| crystal | symmetry | system | method | remark | result |
|---|---|---|---|---|---|
| Cu2ZrTe3 | C2/m | at 4 GPa | DFT-PBEsol | without LO-TO splitting | highest zone-center phonon frequency 251 cm-1 |
| Ag3As11 | Cm | +2% biaxial strain in the (001) plane | EV93 | - | calculated band gap 0.6 eV |
| CsRbK2BeAs2 | R3m | - | DFT-HSE06 | - | density 2.820 g/cm³; mean distance to the nearest neighbour 2.920 Å; lattice constant a 5.804 Å; lattice constant c 27.57 Å; mean distance from Cs to its 10 nearest neighbours 3.912 Å; mean distance from Rb to its 10 nearest neighbours 3.897 Å |
| FeAsTe | P21/c | - | HSEsol | - | highest zone-centre vibration of the computed cell 359.9 cm⁻¹ |
| Al2TaC3 | P-3m1 | -2% biaxial strain in the (10-10) plane | DFT-PBEsol | - | density of states within about 0.2 eV of the Fermi level 0.300 states/eV per atom; energy relative to the unstrained cell 11.98 meV/atom; mean in-plane stress, positive in tension -9.765 GPa |
| HfZr2S4Se2 | P-3m1 | - | r²SCAN+D3(BJ) | - | formation energy -1.8 eV/atom |
| LaIrAs2 | R-3m | - | DFT-r2SCAN | - | shear modulus (Hill average) 65.30 GPa; Young's modulus (Hill average) 166.4 GPa; elastic constant C11 248.0 GPa; elastic constant C12 84.99 GPa; elastic constant C13 79.01 GPa; elastic constant C33 153.9 GPa |
| Sr3CuAg2As3 | R32 | - | DFT-HSE06 | without LO-TO splitting | highest zone-center phonon frequency 212 cm-1 |
| Rh2In2Sn | P-3m1 | - | DFT-PBEsol | - | formation energy -0.4 eV/atom |
| La2Pt2Hg | Immm | - | DFT-r2SCAN | doubtful: it relaxed to a cell whose proportions differ from the given one's by over 8% | formation energy -1.0 eV/atom |
| BaAuAs | P-6m2 | - | OFR2 | - | density of states within about 0.4 eV of the Fermi level 0.232 states/eV per atom |
| YCoC2 | Amm2 | - | DFT-PBEsol | - | electron-phonon coupling constant λ 0.252; electrons' mean free path at 300 K 5.596 nm |
| K2NbRuO6 | Fm-3m | - | TM | - | volume 12 Å³/atom |
| MgCdS2 | Pm | - | PET-MAD-S 1.6 (machine-learned potential) | - | volume 26 Å³/atom |
| Ti2Ag2Cu2InAl | P-4m2 | - | rVV10 | - | calculated band gap 0.0 eV |
| anatase TiO2 | I41/amd | +4.5% shear strain between [001] and [100] | GFN1-xTB (tight binding) | - | energy relative to the unstrained cell 2.744 meV/atom; shear stress 2.034 GPa |
| Sn2AsI | R-3m | on the lattice of Pb2AsI | DFT-r2SCAN | without LO-TO splitting | highest zone-center phonon frequency 126 cm-1 |
| Ta3In | Pm-3n | - | DFT (LDA) | - | density of states within about 0.2 eV of the Fermi level 1.378 states/eV per atom |
| magnesium telluride (MgTe) | F-43m | +2.4% uniaxial strain along [001] | DFT-r2SCAN | - | energy relative to the unstrained cell 1.482 meV/atom; uniaxial stress, positive in tension 0.613 GPa |
| HfZr2S2Se4 | P3m1 | - | TASK | - | mean electron effective mass 0.60 m_e |
| AuAlO2 | Pna21 | - | MACE-MPA-0 (machine-learned potential) | - | volume 14 Å³/atom |
| Ba4RhAsBrCl | P2/m | +2% uniaxial strain along [010], other dimensions held | DFT-r2SCAN | - | energy relative to the unstrained cell 2.334 meV/atom; uniaxial stress, positive in tension 1.022 GPa |
| CoSn2I6 | C2/m | - | r²SCAN+rVV10 | - | net magnetic moment 0.3 μB/atom |
| CsInS2 | R-3m | - | DFT-r2SCAN | - | volume 27 Å³/atom |
| Na3SH | Pm-3m | - | DFT-PBEsol | - | mean electronic relative permittivity 3.887; long-wavelength refractive index (mean over directions) 1.971; birefringence (extraordinary less ordinary index) 0.000 |
| SO3 | Pnna | - | DFT-HSE06 | - | calculated band gap 4.5 eV |
| InGaAl2N4 | I-4 | - | DFT-HSE06 | - | calculated smallest direct gap 3.325 eV |
| Zn5S3Te2 | C2 | +3% uniaxial strain along [010] | DFT (LDA) | - | calculated smallest direct gap 1.135 eV |
| CaAgCdSi2 | I-4m2 | - | DFT-HSE06 | - | calculated band gap 0.0 eV |
| Co3Ag2Ni3 | P3m1 | - | EAM (force field) | without LO-TO splitting | highest zone-center phonon frequency 303 cm-1 |
| ZrHfRu2 | Fm-3m | - | MACE-MPA-0 (machine-learned potential) | - | volume 17 Å³/atom |
| Al2B4N3P3 | C222 | +1.5% uniaxial strain along [100] | DFT-r2SCAN | - | volume 10 Å³/atom |